First-principles data

crystal; symmetry; functional; result
TaIn3Se4; I-43m; HSE06; "Nv*K* for holes (HSE06) 5.2; smallest principal hole effective mass (HSE06) 1.73 m₀; maximum effective mass of holes over all directions with the HSE06 hybrid functional 1.73 m₀; smallest HSE06-calculated vertical energy distance from the hole band to the next band near the VB edge 0.05 eV; assured Nv*K* for holes (HSE06) 4.2; assured HSE06 hole DOS effective mass 4.29 m₀"
Sn15AcBa16O47F; P1; B3LYP; ΔHf -2.3 eV per atom